Simulation summary

r2SCAN+rVV10 predicts that the reaction [C2H3O2]* + Hf(OtBu)4 → OtBu* + [C2H3O2]Hf(OtBu)3 (Hf(OtBu)4 = tetrakis(tert-butoxo)hafnium) at a full inhibitor layer of acetic acid (bound by AcOH + NH2* → C2H3O2* + NH3; 4.3 per nm²), less one molecule per cell, on amorphous Si3N4, surface groups: 4.3 NH2/nm² + 4.3 NH/nm² (1.16 nm² periodic slab model) (remark: an unconfirmed saddle; one patch of a glass that a learned potential made; the slab has a lower form) has a d_short(Hf-O) of the reacting pairs at the TS of 2.20 Å, a d_long(Hf-O) of the reacting pairs at the TS of 3.06 Å, a d_short(O-Si) of the reacting pairs at the TS of 1.83 Å and a d_long(O-Si) of the reacting pairs at the TS of 2.46 Å.

PBE0-D3(BJ)//ωB97X-D3(BJ) predicts that gaseous CdBr2 (name: cadmium dibromide) (remark: not checked against measurements) has an adiabatic ionization potential of 10.25 eV, an EA (vertical) of 0.75 eV, an electron affinity (adiabatic) of 1.59 eV and a vertical detachment energy of the anion of 2.57 eV.

harmonic transition-state theory on rev-vdW-DF2 gives the reaction CH3C* → CH3* + C* on Si-terminated ZrSi2(021) (axes c < a < b) (remark: this method missed its lab check on barriers) a log10 of the rate constant of the forward reaction in s⁻¹ at 200 °C of -3.0, a log10 of the rate constant of the forward reaction in s⁻¹ at 300 °C of -0.2, a log10 of the rate constant of the forward reaction in s⁻¹ at 400 °C of 1.7 and a common logarithm of the rate constant of the back reaction in s⁻¹ per site, at 300 °C and unit coverages of -4.4.

RPBE ΔSCF on r2SCAN+rVV10 geometries predicts that a surface Cu atom (bonded to 9 Cu, and to C of the adsorbate; 0.1 Å above the adsorbate-free surface's top heavy atom; one of 3 alike) beside intact adsorbed CH3 on Cu(111) (clean surface) (1.14 nm⁻² coverage) has a BE(Cu 2p3/2) relative to the Fermi edge with single-line experimental calibration of 932.65 eV and a Cu 2p3/2 binding energy shift relative to the substrate peak of -0.16 eV.

r2SCAN+rVV10 gives atomic S adsorbed on bare cubic TaN(100), distorted (coverage 0.65 per nm²) (remark: the thin slab distorts; the surface is metastable, as it has a lower form) a shortest S(adsorbate)-Ta(surface) bond length of 2.17 Å.

one-shot HSE06 on r2SCAN+rVV10 orbitals and geometries gives a polar o-phase (Pca21) Hf0.5Zr0.5O2 (001) film with 6 layers of metal ions and vacuum on both sides (P ∥ c, alternating Hf/Zr planes, 1×2 cell, 3 adsorbed F⁻ (+ face) and 3 O → F (− face) per 53 Å²) (remark: not checked against measurements; includes the effect of the field from its faces' net charge; it may have no barrier to the lower form; only metastable) an excess energy normalised to surface area, averaged over both sides, taking the crystal and free HF and H2O at 0 K as zero of 0.421 J/m^2 and a relative energy (references: monoclinic P21/c bulk, free HF and free H2O, 0 K) of 182.5 meV per cation.

r2SCAN + Boltzmann transport with electron-phonon scattering gives LiPtAl2 (space group Fm-3m) (remark: this method missed its lab check) a ρ_ph(295 K) of 6.25 μΩ·cm and an electron mean free path λ at 295 K, from the ρλ product and the phonon-limited resistivity of 17.2 nm.

HSE06 ΔSCF on r2SCAN geometries predicts that a Ga atom (neighbours O at 1.83, 1.86 and 1.95 Å; H at 1.57 Å; nearest metal In at 3.02 Å; 1.57 Å from the defect) at interstitial H (charge -1; as H on metal; nearest metals Ga at 1.6 Å, Zn at 2.4 Å, In at 2.7 Å, In at 3.3 Å and In at 3.3 Å) in amorphous In-Ga-Zn oxide (In:Ga:Zn = 2:1:1) (remark: not checked against measurements; a learned potential made the glass; usually not the lowest form at this charge; without the cell's charged background, about 0.2 eV higher per unit of positive charge) has a XPS chemical shift ΔE_b of the Ga 2p level relative to its mean in the defect-free film of -0.12 eV.

PBE0-D3(BJ)//ωB97X-D3(BJ) predicts that the gas-phase dissociative ionization e⁻ + As(tBu) → As⁺ + tBu + 2 e⁻ (remark: not checked against measurements; an atom's spin-orbit lowering may be too small) has a thermodynamic energy threshold E_thr at 0 K of 11.85 eV.

rev-vdW-DF2//r2SCAN+rVV10 gives the reaction Hf(NEtMe)4 → C12H31HfN4* + H* (by C-H scission; Hf(NEtMe)4 = tetrakis(ethylmethylamido)hafnium) at a full inhibitor layer of butanethiol (bound by BuSH → C4H9* + S* + ½ H2; 2.7 per nm²), less one molecule per cell, on bare W(110) slab (1.48 nm² periodic slab model) (remark: not checked against measurements; a product has no bond to the surface, and might desorb) a reaction energy before product desorption, relative to the separated reactants of -0.72 eV.

DFT-r2SCAN predicts that an O atom (bonded to 1 In, 1 Ga and 2 Zn; to 1 Ga and 2 Zn without the defect; 2.54 Å from the defect) at interstitial H (charge -1; as H on metal; nearest metals Zn at 1.6 Å, Zn at 1.7 Å, Ga at 2.8 Å, Zn at 3.3 Å and Ga at 3.3 Å) in amorphous indium gallium zinc oxide with an atomic ratio of In:Ga:Zn = 2:1:2 (remark: such values missed their lab check; a learned potential made the glass; usually not the lowest form at this charge) has a ¹⁷O QCC (C_Q) of -3.13 MHz and an EFG asymmetry parameter η of 0.82.

ωB97M-V//ωB97X-D3(BJ) predicts that the electron-impact fragmentation of CFI2 gas into the cation CI2⁺ and the atomic anion F⁻ (remark: not checked against measurements) has a thermodynamic energy threshold E_thr at 0 K of 9.23 eV.

ωB97M-V//ωB97X-D3(BJ) gives the reactant complex of the gas-phase reaction Si(CH3)3(N(CH3)2) + Si(O)(OSiH3)2 → Si(CH3)3(OSi(OSiH3)2(N(CH3)2)) (singlet; second reactant: a molecular model of a silanone, which is an Si=O; surface modeled: silica) (remark: not checked against measurements) a 298 K enthalpy referenced to the isolated reactants of -178.4 kJ/mol.

r2SCAN+rVV10 gives rutile-structured TiO2 with Ti-site co-substitution of 1 In and 1 P per 8-f.u. supercell (lowest-energy arrangement identified, zero stress, space group Cm (No. 8)) (remark: not checked against measurements) a normalized projection of the VBM onto O atoms of 0.97, a Ti contribution to the conduction band minimum of 0.92 and an O contribution to the conduction band minimum of 0.07.

PBEsol on HSE06 geometries predicts that Ge on Si's site next to Zn on Si's site in diamond cubic Si (space group Fd-3m) (charge 0, spin 1, about Cs symmetry, nucleus: Zn with 3 Si at 2.33 to 2.44 Å and 1 Ge at 2.50 Å, part of the defect, 2.5 Å from the atom with the most spin) (remark: the ground state is unsure) has a ⁶⁷Zn quadrupolar coupling constant C_Q of -25.4 MHz and a Voronoi atomic spin population ρ of 0.174 electrons.

DFT-r2SCAN predicts that Al on La's site next to interstitial H in hexagonal La2O3 (space group P-3m1) (in its lowest form at each charge) (remark: not checked against measurements) has a ΔV_rel (q = -1, E_F = E_V) of -2.3 Å3, a defect relaxation volume in charge state -1 at E_F = E_CBM of -2.6 Å3, a dE_f/dε_∥ ((001) biaxial strain, tension positive, charge state -1, E_F = E_VBM) of 128 meV/%, a strain derivative of the defect formation energy for uniaxial stress along [100] (tensile strain positive), charge state -1, E_F at the VBM, minimum over defect orientations of 2 meV/% and a maximum strain derivative of the defect formation energy over orientations, uniaxial tension along [100], charge state -1, Fermi level at the VBM of 36 meV/%.